gas-phase reaction ScCl2(NEtMe) → ScCl2 + NEtMe | a collision-limit estimate on ωB97M-V//PBE0-D3(BJ) (remark: not checked against measurements) | upper-bound log10 k(p→∞) at 200 °C, with k in s⁻¹: -20.8 | upper-bound log10 k(p→∞) at 300 °C, with k in s⁻¹: -13.8 | upper-bound log10 k(p→∞) at 400 °C, with k in s⁻¹: -8.9
the gas-phase reaction TaF5(py) → TaF5 + pyridine, py: pyridine | a collision-limit estimate on ωB97M(2)//PBE0-D3(BJ) (remark: not checked against measurements) | upper-bound log10 k(p→∞) at 200 °C, with k in s⁻¹: 2.4 | upper-bound log10 k(p→∞) at 300 °C, with k in s⁻¹: 5.2 | upper-bound log10 k(p→∞) at 400 °C, with k in s⁻¹: 7.1
the gas-phase reaction PdMe2(cod) → PdMe(cod) + Me, cod: 1,5-cyclooctadiene | a collision-limit estimate on CCSD(T)//PBE0-D3(BJ) (remark: not checked against measurements) | upper-bound log10 k(p→∞) at 200 °C, with k in s⁻¹: -8.2 | upper-bound log10 k(p→∞) at 300 °C, with k in s⁻¹: -3.4 | upper-bound log10 k(p→∞) at 400 °C, with k in s⁻¹: -0.1
gas-phase reaction Si(NH2)3(NMe2) → Si(NH2)3 + NMe2 | a collision-limit estimate on PBE0-D3(BJ) (remark: not checked against measurements) | upper-bound log10 k(p→∞) at 200 °C, with k in s⁻¹: -22.7 | upper-bound log10 k(p→∞) at 300 °C, with k in s⁻¹: -15.2 | upper-bound log10 k(p→∞) at 400 °C, with k in s⁻¹: -9.9
gas-phase reaction BMe2(O2CH) → BMe2 + O2CH | a collision-limit estimate on PBE0-D3(BJ) (remark: not checked against measurements) | upper-bound log10 k(p→∞) at 200 °C, with k in s⁻¹: -37.4 | upper-bound log10 k(p→∞) at 300 °C, with k in s⁻¹: -27.3 | upper-bound log10 k(p→∞) at 400 °C, with k in s⁻¹: -20.2
gas-phase reaction Bi(NHtBu)3 → Bi(NHtBu)2 + NHtBu | a collision-limit estimate on ωB97M(2)//PBE0-D3(BJ) (remark: not checked against measurements) | upper-bound log10 k(p→∞) at 200 °C, with k in s⁻¹: -4.5 | upper-bound log10 k(p→∞) at 300 °C, with k in s⁻¹: 0.0 | upper-bound log10 k(p→∞) at 400 °C, with k in s⁻¹: 3.1
the gas-phase reaction PMe2(iBu) → PMe2 + iBu | a collision-limit estimate on PBE0-D3(BJ) (remark: not checked against measurements) | upper-bound log10 k(p→∞) at 200 °C, with k in s⁻¹: -11.8 | upper-bound log10 k(p→∞) at 300 °C, with k in s⁻¹: -6.2 | upper-bound log10 k(p→∞) at 400 °C, with k in s⁻¹: -2.3
gas-phase reaction ZrCl3Br → ZrCl3 + Br | a collision-limit estimate on ωB97M-V//PBE0-D3(BJ) (remark: not checked against measurements) | upper-bound log10 k(p→∞) at 200 °C, with k in s⁻¹: -26.9 | upper-bound log10 k(p→∞) at 300 °C, with k in s⁻¹: -19.4 | upper-bound log10 k(p→∞) at 400 °C, with k in s⁻¹: -14.0
gas-phase reaction RhCp(chd) → RhCp + chd, chd: 1,3-cyclohexadiene | a collision-limit estimate on ωB97M-V//PBE0-D3(BJ) (remark: not checked against measurements; unsure, as CCSD(T) disagrees) | upper-bound log10 k(p→∞) at 200 °C, with k in s⁻¹: -13.8 | upper-bound log10 k(p→∞) at 300 °C, with k in s⁻¹: -7.9 | upper-bound log10 k(p→∞) at 400 °C, with k in s⁻¹: -3.7
the gas-phase reaction Ga(MeCp) → Ga + MeCp | a collision-limit estimate on r²SCAN-D4//PBE0-D3(BJ) (remark: not checked against measurements) | upper-bound log10 k(p→∞) at 200 °C, with k in s⁻¹: -19.8 | upper-bound log10 k(p→∞) at 300 °C, with k in s⁻¹: -13.4 | upper-bound log10 k(p→∞) at 400 °C, with k in s⁻¹: -8.9
gas-phase reaction [NiI2]2 → 2 NiI2 | a collision-limit estimate on r²SCAN-D4//PBE0-D3(BJ) (remark: not checked against measurements; a ground state's spin is unsure) | upper-bound log10 k(p→∞) at 200 °C, with k in s⁻¹: 3.6 | upper-bound log10 k(p→∞) at 300 °C, with k in s⁻¹: 6.1 | upper-bound log10 k(p→∞) at 400 °C, with k in s⁻¹: 7.8
gas-phase reaction [Zn(NHMe)2]2 → 2 Zn(NHMe)2 | a collision-limit estimate on PBE0-D3(BJ) (remark: not checked against measurements) | upper-bound log10 k(p→∞) at 200 °C, with k in s⁻¹: 3.3 | upper-bound log10 k(p→∞) at 300 °C, with k in s⁻¹: 6.1 | upper-bound log10 k(p→∞) at 400 °C, with k in s⁻¹: 8.1
gas-phase reaction SF2 → SF + F | a collision-limit estimate on r²SCAN-D4//PBE0-D3(BJ) (remark: not checked against measurements) | upper-bound log10 k(p→∞) at 200 °C, with k in s⁻¹: -24.3 | upper-bound log10 k(p→∞) at 300 °C, with k in s⁻¹: -17.2 | upper-bound log10 k(p→∞) at 400 °C, with k in s⁻¹: -12.1
gas-phase reaction AlF3(NH2Me) → AlF3 + MeNH2 | a collision-limit estimate on ωB97M(2)//PBE0-D3(BJ) (remark: not checked against measurements) | upper-bound log10 k(p→∞) at 200 °C, with k in s⁻¹: -2.0 | upper-bound log10 k(p→∞) at 300 °C, with k in s⁻¹: 1.4 | upper-bound log10 k(p→∞) at 400 °C, with k in s⁻¹: 3.9
gas-phase reaction HfH(OMe)3 → HfH(OMe)2 + OMe | a collision-limit estimate on r²SCAN-D4//PBE0-D3(BJ) (remark: not checked against measurements) | upper-bound log10 k(p→∞) at 200 °C, with k in s⁻¹: -35.3 | upper-bound log10 k(p→∞) at 300 °C, with k in s⁻¹: -25.7 | upper-bound log10 k(p→∞) at 400 °C, with k in s⁻¹: -19.0
gas-phase reaction Te(SH)2 → Te(SH) + SH | a collision-limit estimate on r²SCAN-D4//PBE0-D3(BJ) (remark: not checked against measurements) | upper-bound log10 k(p→∞) at 200 °C, with k in s⁻¹: -6.1 | upper-bound log10 k(p→∞) at 300 °C, with k in s⁻¹: -2.0 | upper-bound log10 k(p→∞) at 400 °C, with k in s⁻¹: 0.9